Calculated properties

| compound | space group | theory | calculated electronic band gap [eV] |
|---|---|---|---|
| Sr4SiGeO8 | F222 | r2SCAN+D3(BJ)-ATM | 4.3 |
| YSc2AlN4 | Cmmm | rSCAN | 0.6 |